Calculated properties

InCl3 adsorbed on α-cristobalite SiO2(101) with 2.4 OSiMe3 and 2.4 OH per nm², coverage 0.61 per nm², intact; HSE06-D3//r2SCAN+rVV10 (remark: not checked against measurements; distant slab atoms move, so it may depend on the cell's size; one of several forms of this termination; counts from the monomer, though the vapour can be largely dimers); adsorption energy (negative if bound): -1.24 eV